Calculated properties

| Formula | Symmetry | Case | Theory | Result |
|---|---|---|---|---|
| NiPtGa | P63/mmc | - | r2SCAN | average Bader volume of Ni 11.1 Å3; average Bader volume of Pt 17.6 Å3; average Bader volume of Ga 10.8 Å3 |
| LaIrGaN | P4/nmm | - | r2SCAN | electron occupation of the 4s subshell per gallium atom 1.0; centre of gravity of the occupied Ga 4s states with respect to the Fermi energy -7.33 eV; electron occupation of the 4p subshell per gallium atom 1.9; centre of gravity of the occupied Ga 4p states with respect to the Fermi energy -3.54 eV; electron occupation of the 2p subshell per nitrogen atom 4.0; centre of gravity of the occupied N 2p states with respect to the Fermi energy -3.13 eV |
| tetragonal Sr$_2$Au$_3$Al$_4$Si | #115 | - | r2SCAN | computed band gap 0.00 eV |
| hexagonal LaZn$_3$P$_3$ | #194 | - | r2SCAN | electron effective mass in the ab plane 0.46 m_e; m$_e$* along c 0.64 m_e |
| monoclinic Y$_5$BiSe$_5$ | #12 | - | r²SCAN+rVV10 | shortest Y–Se distance 2.84 angstrom; shortest Y–Bi distance 2.93 angstrom |
| rhombohedral K$_3$Np$_3$SnS$_8$ | #166 | - | r²SCAN+rVV10 | average Bader volume of K 21.5 Å3; average Bader volume of Np 20.9 Å3; average Bader volume of Sn 17.0 Å3; average Bader volume of S 33.0 Å3 |
| rhombohedral Y$_4$Mg$_3$In | #166 | - | r2SCAN | electron occupation of the 4d subshell per yttrium atom 2.3; centre of gravity of the occupied Y 4d states with respect to the Fermi energy -1.21 eV; electron occupation of the 5s subshell per indium atom 1.2; centre of gravity of the occupied In 5s states with respect to the Fermi energy -5.71 eV; electron occupation of the 5p subshell per indium atom 2.9; centre of gravity of the occupied In 5p states with respect to the Fermi energy -1.79 eV |
| monoclinic CrSb(SeO$_3$)$_4$ | #14 | - | r²SCAN+U | Pugh's ductility index (B/G) 1.43; compressional wave velocity 4.54 km s⁻¹; S-wave velocity V$_S$ 2.73 km s⁻¹; mean sound speed 3.02 km s⁻¹; Debye temperature (Θ$_D$) 370 K; amorphous limit of the lattice thermal conductivity 0.94 W/(m·K) |
| monoclinic IrV$_5$Te$_{12}$ | #8 | - | r²SCAN+rVV10 | Ir 5d contribution to N(E$_F$) in states per eV per Ir atom 0.18; V 3d contribution to N(E$_F$) in states per eV per V atom 0.49; Te 5s contribution to N(E$_F$) in states per eV per Te atom 0.006; Te 5p contribution to N(E$_F$) in states per eV per Te atom 0.27 |
| monoclinic Cu$_2$HfSe$_2$S | #12 | - | r2SCAN | elastic constant C$_{11}$ 119 GPa; elastic constant C$_{12}$ 39.5 GPa; elastic constant C$_{13}$ 37.8 GPa; elastic constant C$_{22}$ 124 GPa; elastic constant C$_{23}$ 38.5 GPa; elastic constant C$_{33}$ 74.4 GPa |
| rhombohedral potassium iodate | - | - | r2SCAN | shortest I–O distance 1.82 angstrom; shortest K–O distance 2.94 angstrom |
| tetragonal MgAu$_6$Ge | #139 | - | r2SCAN | interband part of Im ε(ω) at a photon energy of 3 eV 11; interband part of Im ε(ω) at a photon energy of 5 eV 5.3 |
| tetragonal SrPtGe$_3$ | #107 | - | r2SCAN | interband ε$_2$ averaged over 800–2500 nm 32 |
| orthorhombic BaCuSn$_4$ | #63 | - | r2SCAN | color coordinate L* 86; a* value 1; CIE b* 2; CIE 1976 a,b chroma 2 |
| trigonal HgNpVI$_6$ | #149 | 237Np Mössbauer spectrum | r²SCAN+rVV10 | neptunium isomer shift referenced to NpAl$_2$ 5 mm/s |
| RbTlTcBr6 | C2/c | - | HSE06 | computed band gap 2.46 eV |
| orthorhombic Fr$_2$FeTe$_2$ | #72 | - | r²SCAN+rVV10 | max. atomic-sphere spin moment m$_s$ 3.40 μ_B |
| orthorhombic TiNb | #51 | - | r2SCAN | electron occupation of the 3d subshell per titanium atom 2.8; centre of gravity of the occupied Ti 3d states with respect to the Fermi energy -1.19 eV; electron occupation of the 4d subshell per niobium atom 4.4; centre of gravity of the occupied Nb 4d states with respect to the Fermi energy -1.60 eV |
| monoclinic Mn(HF$_2$)F$_3$ | #15 | - | r²SCAN+U+rVV10 | volume per atom 10.9 Å³ per atom |
| La2Mg3Ag9 | C222 | - | r2SCAN | DOS at the Fermi level 0.45 per eV per atom |
| HfZrCu2Ga2 | P-6m2 | - | r2SCAN | average Bader volume of Hf 14.1 Å3; average Bader volume of Zr 15.2 Å3; average Bader volume of Cu 16.2 Å3; average Bader volume of Ga 18.1 Å3 |
| orthorhombic PdPtSi | #62 | - | r2SCAN | average Bader volume of Pd 15.6 Å3; average Bader volume of Pt 19.0 Å3; average Bader volume of Si 8.9 Å3 |
| orthorhombic Y$_7$SiSe$_5$ | #63 | - | r2SCAN | volume per atom 24.7 Å³ per atom |
| tetragonal K$_2$MnBr$_4$Cl$_2$ | #139 | - | r²SCAN+U+rVV10 | volume per atom 27.7 Å³ per atom |